First-principles data

V impurity at the (10-12) symmetric tilt boundary with [1-210] tilt axis in hexagonal close-packed Ru, solute on the Ru site 3.4 Å away from the interface plane, boundary area of 0.69 nm² per solute atom by r2SCAN (remark: this method missed its lab check) => segregation energy relative to a substitutional site in bulk Ru (negative = favorable segregation) -0.08 eV
V at the coincidence interface of Ru(0001) with Ti-terminated TiN(111), substituting on the most open Ru site, one solute atom per 1.01 nm², matched at 16:13 surface cells, rotated by 13.9°, TiN strained by 0.3% and 0.3% by r2SCAN (remark: not checked against measurements; an idealized interface, with no sites tried inside the TiN) => segregation energy relative to a substitutional site in bulk Ru (negative = favorable segregation) 0.29 eV